InGaZnO<sub>4</sub> in the amorphous phase, O atom (bonded to 1 In, 1 Ga and 2 Zn; 3.93 Å from the defect) at an O vacancy holding one H (charge -1; as H on metal; the missing O was bonded to 3 In and 1 Zn; nearest metals In at 2.1 Å, Zn at 2.3 Å, In at 2.5 Å, In at 2.8 Å and Ga at 3.0 Å) by r²SCAN (remark: such values missed their lab check; a learned potential made the glass; it may ionize in a larger cell; metals trap two of the electrons, and in HSE06 such forms are almost never as stable as charge +1; includes a lasting rearrangement of the glass) → C_Q (e²qQ/h) of ¹⁷O -2.31 MHz, EFG asymmetry parameter η 0.46